Calculated properties

At the r2SCAN meta-GGA level, NbOsO4 (P21) shows a net magnetic moment μ of 0.00 Bohr magnetons per atom. At the r²SCAN+rVV10 level, BiSnCdSr2Na (P3m1) shows an E_form of -0.72 eV atom⁻¹. According to r2SCAN meta-GGA, Mn6Co5LiSi12N24 (P1) has an E_form of -0.90 eV atom⁻¹. At the r2SCAN meta-GGA level, Ni4Ta2Ca (P4/mmm) (remark: the magnetic order is undecided) shows a site magnetic moment (max.) of 0.11 μ_B, a Js of 0.01 T and an abs(P(EF)) of 3 %.